Compound; Symmetry; System; Theory; Remark; Result
FeRuCuAl3; I4/mmm; -; DFT-PBEsol; -; ΔH_f -0.43 eV per atom
rhombohedral RbCa2O6At; R-3, no. 148; -; PET-MAD-S 1.6 (machine-learned potential); -; bulk modulus 58 GPa
tetragonal NbPd2Zn; I4/mmm, no. 139; -; DFT-PBEsol; -; "electronic DOS in a window of about ±0.4 eV centered on the Fermi energy 0.805 states/eV per atom; Voigt–Reuss–Hill shear modulus 49.94 GPa; isotropic Young's modulus in the Voigt–Reuss–Hill (VRH) scheme 138.0 GPa; highest zone-center phonon frequency of the computed cell 237.4 cm⁻¹; Poisson's ratio ν_H in the Hill approximation 0.382"
orthorhombic Sr2PtO4; Cmmm, no. 65; on the lattice of Ca2PtO4; DFT-HSE06; -; calculated band gap E_g 2.52 eV
trigonal PbGe8Si3; P3m1, no. 156; at 2 GPa; DFT-PBEsol; -; average volume per atom 22.6 Å³ per atom
tetragonal LuInV2O8; I-4, no. 82; -; DD-r2SCANH; -; calculated band gap E_g 4.16 eV
triclinic AgBi3S6; P-1, no. 2; -; DFT-r2SCAN; without LO-TO splitting; ω_max(Γ) 325 cm⁻¹
tetragonal Pb2Fe2OS2F2; I4/mmm, no. 139; -2% biaxial strain in the (001) plane; PET-OMat-S (machine-learned potential); -; "strain energy 7.704 meV atom⁻¹; mean in-plane normal stress in the tension-positive convention -3.631 GPa"
orthorhombic MgRuGa; Pmmm, no. 47; +2.4% biaxial strain in the (100) plane, other dimensions held; DFT-HSE06; -; softest optical mode frequency at q = 0 (negative if unstable) 139.7 cm⁻¹
Mg3Ni2Pd4Sb3; Imm2; -; DFT-r2SCAN; -; "calculated density 8.357 g/cm^3; ⟨d_NN⟩ 2.718 angstrom; lattice constant a 4.508 angstrom; b 13.49 angstrom; c 6.413 angstrom; average nearest-neighbor distance around Pd (CN = 8) 2.777 angstrom"
tetragonal Ba2SrIn; P4/mmm, no. 123; -; DFT-HSE06; without LO-TO splitting; ω_max(Γ) 85 cm⁻¹
trigonal InGa2Al3Sb6; P3m1, no. 156; +2% biaxial strain in the (11-20) plane; DFT (LDA); -; calculated band gap E_g 0.00 eV